Zn2PbSiAs4 (I-4), temperature: 900, bands: hse06; Boltzmann transport at a constant relaxation time (r2SCAN's bands fitted to HSE06's, with spin-orbit coupling); S (undoped, T = 900 K) -173 μV K⁻¹